First-principles data

| crystal | space group | method | result |
|---|---|---|---|
| BaZn2In2 | I4/mmm | r2SCAN | average QTAIM atomic volume of Ba 27.7 Å3; average QTAIM atomic volume of Zn 21.9 Å3; average QTAIM atomic volume of In 27.3 Å3 |
| Cs6HBr5 | C2/m | r2SCAN+rVV10 | average QTAIM atomic volume of Cs 41.7 Å3; average QTAIM atomic volume of H 26.0 Å3; average QTAIM atomic volume of Br 48.0 Å3 |
| Ca3InN3 | P6_3/m | r2SCAN | average QTAIM atomic volume of Ca 13.4 Å3; average QTAIM atomic volume of In 19.9 Å3; average QTAIM atomic volume of N 20.1 Å3 |
| Ac3GeSe2 | Immm | r2SCAN+rVV10 | average QTAIM atomic volume of Ac 27.7 Å3; average QTAIM atomic volume of Ge 40.0 Å3; average QTAIM atomic volume of Se 36.2 Å3 |
| Pb2Cd3(SeO3)4I2 | P2/c | r2SCAN | average QTAIM atomic volume of Pb 24.5 Å3; average QTAIM atomic volume of Cd 14.2 Å3; average QTAIM atomic volume of Se 17.1 Å3; average QTAIM atomic volume of I 49.9 Å3; average QTAIM atomic volume of O 14.0 Å3 |
| ordered Pd3Te0.5Se0.5 | Amm2 | r2SCAN | average QTAIM atomic volume of Pd 16.1 Å3; average QTAIM atomic volume of Te 18.8 Å3; average QTAIM atomic volume of Se 16.7 Å3 |
| CuCoTe4 | C2/m | r2SCAN | average QTAIM atomic volume of Cu 14.2 Å3; average QTAIM atomic volume of Co 12.3 Å3; average QTAIM atomic volume of Te 28.8 Å3 |
| BaCa3Pd | I4mm | r2SCAN+rVV10 | average QTAIM atomic volume of Ba 40.8 Å3; average QTAIM atomic volume of Ca 30.3 Å3; average QTAIM atomic volume of Pd 64.0 Å3 |
| ThTiAsO | P4/nmm | r2SCAN | average QTAIM atomic volume of Th 19.3 Å3; average QTAIM atomic volume of Ti 13.7 Å3; average QTAIM atomic volume of As 26.8 Å3; average QTAIM atomic volume of O 11.8 Å3 |
| Fr3TlF6 | P2_1/c | r2SCAN | average QTAIM atomic volume of Fr 41.5 Å3; average QTAIM atomic volume of Tl 15.1 Å3; average QTAIM atomic volume of F 18.0 Å3 |
| Pb2MnV2O8(OH) | P2_1/m | r2SCAN+U | average QTAIM atomic volume of Pb 20.7 Å3; average QTAIM atomic volume of Mn 7.8 Å3; average QTAIM atomic volume of V 7.4 Å3; average QTAIM atomic volume of O 14.3 Å3; average QTAIM atomic volume of H 1.4 Å3 |
| BaAg2NiF6 | P2_1/c | r2SCAN+U | average QTAIM atomic volume of Ag 19.3 Å3; average QTAIM atomic volume of Ba 23.7 Å3; average QTAIM atomic volume of Ni 8.8 Å3; average QTAIM atomic volume of F 13.6 Å3 |
| FrMnCmSe3 | Cmcm | r2SCAN+rVV10 | average QTAIM atomic volume of Fr 42.6 Å3; average QTAIM atomic volume of Mn 14.5 Å3; mean Bader volume per curium atom 20.3 Å3; average QTAIM atomic volume of Se 37.8 Å3 |
| Sr2NiPtAl4 | Amm2 | r2SCAN | average QTAIM atomic volume of Sr 20.4 Å3; average QTAIM atomic volume of Ni 29.2 Å3; average QTAIM atomic volume of Pt 38.6 Å3; average QTAIM atomic volume of Al 16.1 Å3 |
| CoNiRh4 | C2/m | r2SCAN | average QTAIM atomic volume of Co 10.2 Å3; average QTAIM atomic volume of Ni 10.6 Å3; average QTAIM atomic volume of Rh 14.2 Å3 |
| LaCeBeN3 | P2_1/m | r2SCAN | average QTAIM atomic volume of La 19.4 Å3; average QTAIM atomic volume of Ce 17.3 Å3; average QTAIM atomic volume of Be 1.6 Å3; average QTAIM atomic volume of N 16.3 Å3 |
| Ni5As2 | P6_3cm | r2SCAN | average QTAIM atomic volume of Ni 10.6 Å3; average QTAIM atomic volume of As 14.3 Å3 |
| ordered K2Se0.8S0.2 | I4/m | r2SCAN+rVV10 | average QTAIM atomic volume of K 24.4 Å3; average QTAIM atomic volume of Se 54.7 Å3; average QTAIM atomic volume of S 48.4 Å3 |
| La6CoSn2S14 | P3 | r2SCAN | average QTAIM atomic volume of La 20.8 Å3; average QTAIM atomic volume of Co 11.7 Å3; average QTAIM atomic volume of Sn 16.8 Å3; average QTAIM atomic volume of S 27.8 Å3 |
| MgSiB | R3m | r2SCAN | average QTAIM atomic volume of Mg 6.1 Å3; average QTAIM atomic volume of Si 14.9 Å3; average QTAIM atomic volume of B 21.0 Å3 |
| Sr4PaNp3N8 | R-3m | r2SCAN | average QTAIM atomic volume of Sr 17.4 Å3; average QTAIM atomic volume of Pa 17.2 Å3; average QTAIM atomic volume of Np 18.1 Å3; average QTAIM atomic volume of N 15.8 Å3 |
| C24H18Cl2N4O2 | P-1 | r2SCAN+rVV10 | average QTAIM atomic volume of C 9.6 Å3; average QTAIM atomic volume of H 5.0 Å3; average QTAIM atomic volume of O 18.3 Å3; average QTAIM atomic volume of N 14.5 Å3; average QTAIM atomic volume of Cl 35.8 Å3 |
| BaTb2NiO5 | Immm | r2SCAN+U | average QTAIM atomic volume of Ba 23.1 Å3; average QTAIM atomic volume of Tb 13.7 Å3; average QTAIM atomic volume of Ni 8.5 Å3; average QTAIM atomic volume of O 13.1 Å3 |
| RuC4O4F6 | P-1 | r2SCAN+rVV10 | average QTAIM atomic volume of Ru 13.6 Å3; average QTAIM atomic volume of C 3.8 Å3; average QTAIM atomic volume of O 14.9 Å3; average QTAIM atomic volume of F 14.8 Å3 |